First-principles data

formula; symmetry; system; theory; remark; result
tetragonal Sc₄RuCo; I422, No. 97; neutral Co vacancy defect (VCo), supercell of 24 atoms; HSE03; -; density of states N(E) averaged over approximately E_F ± 0.4 eV 0.854 states/eV per atom
tetragonal TiAg₂Al₉; P4/mmm, No. 123; -; r²SCAN+rVV10; -; density of states N(E) averaged over approximately E_F ± 0.4 eV 0.395 states/eV per atom
tetragonal Ni₃Au₄; I4/mmm, No. 139; -; DFT (r2SCAN); -; "density of states N(E) averaged over approximately E_F ± 0.4 eV 0.860 states/eV per atom; near-E_F spin polarization -3.42 %; largest single-site spin moment (m_max) 0.745 μ_B"
Ti3W; Cmcm; (001) surface, 6.6 Å film; vdW-DF-cx; doubtful: it includes the strain energy of another functional's geometry; surface energy per unit area 2.36 J/m²
tetragonal Mg₂AgAlS₄(100) surface; I-42m, No. 121; 14.2 Å slab; DFT (LDA); -; calculated VBM–CBM gap 1.34 eV
tetragonal Nb₅Ru₃(110) surface; P4/mmm, No. 123; 4.5 Å slab; DFT-PBEsol; -; workfunction 4.32 eV
Mo3Al2C; P4132; Mg substituting for Mo, 1 in 12; DFT (r2SCAN); -; density of states N(E) averaged over approximately E_F ± 0.4 eV 0.511 states/eV per atom
orthorhombic CsHg₂TlTe₄; I222, No. 23; -; hybrid DFT (HSE06); -; calculated VBM–CBM gap 1.69 eV
monoclinic ordered Al₀.₂₅Ga₀.₇₅S₀.₇₅Se₀.₂₅; Cm, No. 8; -; HSE06+D3(BJ); -; calculated VBM–CBM gap 2.10 eV
4H-cadmium bromide; -; nanosheet, 2-layer; rVV10; -; CBM depth below vacuum 4.59 eV
Mo8Ru; I4/mmm; (110) surface, 6.6 Å film; DFT-PBEsol; -; density of states N(E) averaged over approximately E_F ± 0.2 eV 1.252 states/eV per atom
monoclinic BaScCuSe₃(010) surface; P2₁/m, No. 11; 8.0 Å slab; AM05; -; calculated lowest direct bandgap 1.696 eV